reaction NiCl₂(NH₃)(g) → NiCl(NH₃)(g) + Cl(g) | ωB97M-V//ωB97X-D3(BJ) (remark: not checked against measurements) | bond strength (BDE, 0 K): 3.23 eV
cubic Cu (space group Fm-3m), Co substituting for Cu at the unstable stacking fault for 1/6[11-2] slip on (111) | RPBE on r2SCAN geometries (remark: not checked against measurements) | segregation energy at the site closest to the fault plane (negative = bound): 0.036 eV | ΔE_seg (most favorable site near the fault, negative = segregation favored): -0.003 eV
reaction Ti(CH3)Cl3(g) + 5/2 [AlI3]2(g) + 13/2 H2(g) → Al3Ti(s) + AlCl3(g) + Al(CH3)I2(g) + 13 HI(g) | r2SCAN+rVV10//rev-vdW-DF2 (remark: this method missed its lab check, putting depositions too far uphill) | electronic energy of reaction: 13.97 eV | reaction free energy at 200 °C with each gas at 1 bar: 9.92 eV | reaction free energy at 300 °C with each gas at 1 bar: 9.18 eV | reaction free energy at 400 °C with each gas at 1 bar: 8.45 eV
dissociation of adsorbed SiF₃I into adsorbed SiF₂I and F on the Ni/Si-terminated NiSi(111) surface | r2SCAN+rVV10//rev-vdW-DF2 (remark: the same calculation in rev-vdW-DF2 missed its lab check; only an estimate, as no saddle converged) | activation barrier relative to the adsorbed reactant: 0.32 eV | saddle-point energy with respect to the gaseous reactant: -0.11 eV
slab model of the antipolar orthorhombic Pbca ZrO₂ (011) surface (free-standing, 8 cation layers), indexed on a 10.1 × 5.3 × 5.1 Å cell, with 3 H2O taken up on each face per 74 Å² cell | r2SCAN+rVV10 (remark: not checked against measurements; sensitive to the arrangement of H) | effective CN in cation plane 1, counted from the surface of higher vacuum energy: 5.7 | effective CN in cation plane 2, counted from the surface of higher vacuum energy: 6.9 | effective CN in cation plane 3, counted from the surface of higher vacuum energy: 6.8 | effective CN in cation plane 4, counted from the surface of higher vacuum energy: 6.8 | effective CN in cation plane 5, counted from the surface of higher vacuum energy: 6.8 | effective CN in cation plane 6, counted from the surface of higher vacuum energy: 6.8
free-standing (001) slab of monoclinic (P21/c) Hf₀.₅Zr₀.₅O₂ with 6 cation layers, Hf and Zr in alternate planes, with 2 HF taken up on each face per 27 Å² cell | r2SCAN on r2SCAN+rVV10 geometries (remark: not checked against measurements) | specific surface energy (mean of both faces, relative to the crystal and free HF at 0 K): -0.78 J m⁻² | relative energy ΔE taking the bulk m-phase (P21/c) and isolated HF at 0 K as zero: -214.9 meV per cation | total energy of the corresponding bulk phase relative to the bulk m-phase (P21/c): 0.3 meV per cation | reaction energy per HF taken up by the bare film (negative if exothermic): -2.032 eV
5-cation-layer rutile (P42/mnm) TiO₂(001) slab in vacuum, bare | one-shot HSE06 on r2SCAN+rVV10 orbitals and geometries (remark: not checked against measurements; one-shot gaps come out too wide in this compound; the k-mesh can miss a band edge) | EA (bulk band edge, mean of both faces): 2.53 eV
gaseous RuO2F2⁻, doublet, anion of: difluorodioxoruthenium | ωB97X-D3(BJ) | central atom–ligand distance d(Ru–O): 1.694 Å | central atom–ligand distance d(Ru–F): 1.912 Å | ∠F–Ru–F: 85 ° | smallest fluorine–ruthenium–oxygen angle: 112 ° | maximum bond angle θ(F-Ru-O): 113 ° | ∠O–Ru–O: 117 °
SiO2 on the polar faces of 4H-SiC, Si atom (bonded to 3 O at 1.61 to 1.64 Å and 1 C at 1.87 Å; 3.8 Å from the defect's centre; 1.2 Å into the amorphous SiO2 from the interface at the C face (000-1) of 4H-SiC) at interstitial H (charge +1; at the interface at the C face (000-1) of 4H-SiC) in a stack | r2SCAN ΔSCF on HSE06 geometries (remark: atoms' shifts narrowly missed their lab check; one small model of the interface; the frozen core made Si's shifts 12% too large in test molecules) | ΔBE (Si 2p, same atom, with defect minus without): 0.59 eV
the gas-phase dissociative ionization e⁻ + NH2 → NH⁺ + H + 2 e⁻ | B2GP-PLYP-D3(BJ)//ωB97X-D3(BJ) (remark: not checked against measurements; a ground state's spin is unsure) | thermodynamic threshold energy at 0 K: 17.41 eV
free-standing 1T-ZrSe₂ monolayer with C at the Se site | r2SCAN+rVV10 (remark: depends on the cell's size; a carrier spreads over the cell; not checked against measurements) | formation energy when neutral (from graphite and solid Se): 4.53 eV
model SiOCH (amorphous SiO₂, methylated, Si-CH₃: 2.8/nm², OH: 1.4/nm²) after the step MoO₂Br₂ + O-H* → O-MoO₂Br* + HBr, H2 adsorbed, 1.45 nm² cell | transition-state theory on ωB97M-V//r2SCAN+rVV10 (remark: not checked against measurements; one patch of a glass that a learned potential made; the slab may have a lower form) | log10[k_des,mol (s⁻¹)] at 150 °C: 12.5 | log10[k_des,mol (s⁻¹)] at 250 °C: 12.5 | log10[k_des,mol (s⁻¹)] at 350 °C: 12.4 | log10[k_des,mol (s⁻¹)] at 450 °C: 12.4
InGaZnO₄ in a low-density amorphous state at 5.53 g/cm³, O atom (bonded to 2 In and 1 Ga; 2.64 Å from the defect) at interstitial H (charge -1; as H on metal; nearest metals Zn at 1.7 Å, In at 1.9 Å, Zn at 2.9 Å, In at 2.9 Å and In at 3.4 Å) | r2SCAN (remark: such values missed their lab check; a learned potential made the glass; usually not the lowest form at this charge) | C_Q (e²qQ/h) of ¹⁷O: 5.60 MHz | quadrupolar asymmetry parameter ηQ: 0.12
Au_2 cluster supported on a WSe₂ monolayer, unreacted with the surface | HSE06+D3(BJ)//r2SCAN+rVV10 (remark: the same calculation in r2SCAN+rVV10 missed its lab check) | energy of the heaped or upright form less the flat-lying form: -0.22 eV
rupture of the Si–O bond of Si(OH)₂F-OSiH₃ (a molecular model of SiO₂) by H₂PO₄⁻-assisted water attack in aqueous medium, 3 further explicit waters, etchant at 1 mol/L, associative path | ωB97M-V/SMD//B3LYP-D4 (remark: this method missed its lab check) | Gibbs free energy of the reactant complex relative to the separated reactants at 25 °C: -2.1 kJ mol⁻¹ | ΔG of TS1 for Si-O bond formation at 25 °C with respect to the separate reactants: 38.5 kJ mol⁻¹ | Gibbs free energy of the first intermediate (adduct) relative to the separated reactants at 25 °C: 25.0 kJ mol⁻¹ | Gibbs free energy of the second intermediate (adduct) relative to the separated reactants at 25 °C: 31.7 kJ mol⁻¹ | Gibbs free energy change from the isolated reactants to the third transition state (coupled Si-O cleavage and H transfer) at 25 °C: 47.0 kJ mol⁻¹ | ΔGPC relative to isolated reactants (T = 25 °C): 14.2 kJ mol⁻¹
two-atom system of uncharged Pd and Xe in free space, lowest electronic state found, spin-unrestricted | scalar-relativistic ωB97M-V (remark: unlike r2SCAN's) | net number of unpaired spins at a separation of 0.7 Å: 2
hydrogenated amorphous silicon carbonitride (SiCN:H) with 39% H (modelled as Si36N22C28H54), reaction Si-C + H2S → Si-SH + H-C of one molecule with one Si-C bond, at one 1.85 Å bond picked as typical, with the attacked Si bonded to 1 H, 1 N and 2 C, and the leaving C to 1 H and 3 Si at angles of 106°, 110° and 116° to the bond | PBE0-D3(BJ) on r2SCAN+rVV10 geometries (remark: the glass is a bond-switching model) | calculated zone-centre energy gap of the cell prior to the molecule's arrival: 5.67 eV | calculated supercell band gap at Γ with the unreacted molecule nearby: 5.67 eV | calculated Eg(Γ) at the transition state: 4.91 eV | calculated zone-centre energy gap of the cell at the product geometry: 5.70 eV
rutile SnO₂ (space group P4₂/mnm), Al–vacancy complex (Al_Sn–V_O), charge +2, spin 1/2, about Cs symmetry, nucleus: Sn with 6 O at 2.04 to 2.10 Å, 4.91 Å from the atom with the most spin, mean of 2 alike | r2SCAN on HSE06 geometries (remark: the isotropic part lacks core polarization) | a_iso(¹¹⁹Sn): 16.9 MHz | A_dip(¹¹⁹Sn) (A∥ = A_iso + 2A_dip): -0.30 MHz
SiH2(NHtBu)2 adsorbed on TiN(111), with a full layer of O in the places of the next N, and H on one O in three, coverage 0.62 per nm², intact | r2SCAN+rVV10 (remark: an idealized termination) | shortest O-H···N hydrogen bond length, from surface H to acceptor N: 1.66 Å | largest change in silicon-nitrogen bond length on adsorption: 0.055 Å | largest change in carbon-nitrogen bond length on adsorption: 0.033 Å | largest change in C-C bond length on adsorption: 0.010 Å
monoclinic (P21/c) Hf0.5Zr0.5O2 with Gd on 12.5% of the cation sites, Ce on 6.25% of the cation sites and compensating vacancies on 3.12% of the O sites, stress-free, one quasi-random Hf13Zr13Gd4Ce2O62 cell | r2SCAN (remark: not checked against measurements; the polar phase is strongly distorted; a more distorted form of the stress-free polar phase is lower) | total energy relative to the ferroelectric orthorhombic phase (Pca21): -7.9 meV per formula unit
Y₂O₃ (bixbyite), (111) surface, no adsorbates, reaction YCl3(py)* + 3 H* (on O) → Y vacancy holding 3 H + YCl3(py)(g) (py = pyridine) at a top Y atom (originally bonded to 5 O), 1.94 nm² cell | RPBE//r2SCAN+rVV10 (remark: not checked against measurements; a state may be metastable) | desorption energy of the volatile etch product: 2.79 eV
Sc at the Σ7 (21-30)[0001] symmetric tilt grain boundary in hcp Ru, 1.64 solute atoms per nm² | PBEsol (remark: the same calculation in r2SCAN missed its lab check) | segregation energy at the most stable site, relative to the most stable site in bulk Ru (negative = bound): -2.11 eV
formation of RuH₂(CO)₃ from Ru(CO)₃ and H₂ by gas-phase oxidative addition | PBE0-D3(BJ)//ωB97X-D3(BJ) (remark: the same calculation in ωB97M-V missed its lab check on activation energies) | TS enthalpy at 298 K relative to separated reactants (singlet pathway, step 2 of 2): -74.3 kJ mol⁻¹
CH₂CH(O)CHCH* fragmentation step giving CH₂CHO* + C₂H₂* on an Mo(110) slab | rev-vdW-DF2 (remark: the barrier may be too low, as DFT didn't follow the whole path) | C–C distance at the transition state (breaking bond): 2.04 Å | transition-state imaginary-mode wavenumber with immobile slab atoms, sign dropped: 179 1/cm | Bader charge on the adsorbate in the transition state (net): -1.95 e | ZPE correction to the forward barrier: -0.03 eV
Nb(110) with 0.8 Br per nm² on its terrace, etch step *Nb + *Br → NbBr(g) (the Nb is an adatom, and takes Br from the terrace), 1.23 nm² cell | rev-vdW-DF2//r2SCAN+rVV10 (remark: not checked against measurements; its electronic state is in doubt; the saddle may be that of another motion) | kinetic barrier: 0.40 eV | reverse barrier from the adsorbed products: 0.25 eV
adsorbed cyclo[CH(SiH)CHCHCHCH] on the Si-terminated IrSi(011) surface (axes b < a < c) | rev-vdW-DF2 (remark: this method missed its lab check) | ΔEf (vs. SiH₄(g), CH₄(g), H₂(g)): 3.55 eV
two-atom system of uncharged F and Ca in free space, lowest electronic state found, positive if the Ca end is positive | scalar-relativistic r2SCAN | dipole moment at R = 0.4 Å: 0.88 D | dipole moment at R = 0.45 Å: 0.80 D | dipole moment at R = 0.5 Å: 0.45 D | dipole moment at R = 0.6 Å: 0.60 D | dipole moment at R = 0.7 Å: 0.98 D | dipole moment at R = 0.8 Å: -0.24 D
(001)-oriented polar orthorhombic Hf₀.₅Zr₀.₅O₂ (space group Pca2_1) between short-circuited (110)-oriented tungsten electrodes, 6 cation planes thick, ordered alloy, bcc W strained to fit the film, abrupt single-domain model, polarization counted from cubic fluorite | LDA on r2SCAN+rVV10 geometries (remark: not checked against measurements; the film is so thin that its interfaces distort its middle) | through-thickness electric field in the film (positive along P, negative against it): 1.7 MV/cm
gaseous Cu(CH3CH(CH3)NC(CH2)NCH(CH3)CH3) | ωB97M-V//ωB97X-D3(BJ) | 2S+1 (ground state): 2
diamond-cubic Ge (space group Fd-3m), Zn at a substitutional site (Zn_Ge), in the growth that favours it most, with chemical potentials relative to the elements of 0 eV for Zn and 0 eV for Ge | r2SCAN with HSE06 band edges (remark: an unsure finite-size correction; not checked against measurements) | charge-state -1 formation energy (EF at the VB maximum): 1.19 eV | charge-state -2 formation energy (EF at the VB maximum): 1.45 eV | formation energy for EF in the middle of the band gap: 0.69 eV
corundum-type Ga₂O₃, P on the Ga site (P_Ga) | DD-RSH-CAM (remark: a further charge may be stable) | maximum stable charge state, q_max: 2 e | lowest stable charge state: 0.00 e
monoclinic TaSe₃ (space group P2₁/m), r2SCAN structure, axes b < a < c | LAK (remark: without dispersion, so weakly bound layers or chains may lie too far apart; its Fermi surface is small, so slight doping could change this greatly) | average Fermi velocity: 2.13 ×10⁵ m/s